Formula, Space group, System, Functional, Result
monoclinic In₄GaAl₃N₈, Pm, "Cd atom occupying an In lattice site (Cd_In) (site 2 of 4), 1 in 8", r²SCAN+rVV10, ΔE_sub 2.3 eV
monoclinic Hf₃PtS₄Te₄, P2/m, -, r²SCAN+D3(BJ), lattice constant a 6.650 Å; cell parameter along the b axis 3.754 Å; cell parameter along the c axis 12.79 Å
triclinic Cr₃AgO₈, P1̄, -, mBEEF, largest single-site spin moment (m_max) 2.796 μ_B
orthorhombic BaSrNi₂Pb₆, Amm2, -, HSE06 hybrid DFT, theoretical band gap Eg 0.0 eV
tetragonal PdAsO₄(110) surface, I4₁md, 6.9 Å film, DFT-LDA, E_vac − EF 7.5 eV
tetragonal Cs₂TlVSe₄, I4̄2m, -, r²SCAN+SOC, electron band mass 1.44 m0
monoclinic HfTaS₃Se, Pm, -, HSEsol, theoretical band gap Eg 0.0 eV
cubic NaTl₂AlF₆, Fm3̄m, "neutral Al vacancy (V_Al), 40-atom cell", mTASK, net spin magnetisation per cell 1 μ_B; largest single-site spin moment (m_max) 0.462 μ_B
monoclinic BiSb₃Se₄Te₂, Cm, -, r²SCAN+D3(BJ), mean interlayer spacing ⟨d⟩ 9.895 Å
SrCuBiS3, P21/m, -, HLE16, theoretical lowest direct bandgap 1.752 eV
hexagonal Hf₄AlC₂Te, P6̄m2, "neutral Hf on the Al site (Hf_Al), 32-atom cell", revTPSS, density of electronic states g(E) within roughly 0.4 eV on either side of the Fermi level 0.396 states/eV per atom
Rb3NaRu2O8, P-3m1, "neutral O vacancy (2-fold site), 42-atom cell, from the pure elements", r2SCAN meta-GGA, E_f 2.2 eV